First-principles data

formula; symmetry; functional; net magnetic moment μ [μB per atom]
tetragonal ZrTi4N5; I4/m; r²SCAN; 0.00
Pt5P2; C2/c; PBE; 0.00
tetragonal Pd6In2B; I4/mmm; r²SCAN; 0.00
hexagonal TiWP; P-62m; PBE; 0.00
CsRb3Cl4; R-3m; r²SCAN+rVV10; 0.00
cubic Na3SbTe4; P-43m; PBE; 0.00
rhombohedral SrNp3As3; R3c; PBE; 2.00
tetragonal sodium trifluoromanganate; I4/mcm; r²SCAN+U; 0.00
trigonal Na3YbF6; P-31c; r²SCAN; 0.10
double perovskite La2CoRuO6; -; r²SCAN+U; 0.00
orthorhombic CaY2ThTe6; Fdd2; r²SCAN+rVV10; 0.00
Ag5NiCl12; P-1; r²SCAN+U; 0.00